r2SCAN+rVV10 run on palladium indium selenide (Pd2InSe3) in P-3m1, #164 finished: shear modulus G = 26 GPa, E-modulus = 68 GPa
DFT-r2SCAN run on double perovskite NaLa2OsO6 finished: ρ = 7.24 g/cm3, energy relative to the most stable decomposition products = -37 meV/atom, energy of cohesion = 6.06 eV atom⁻¹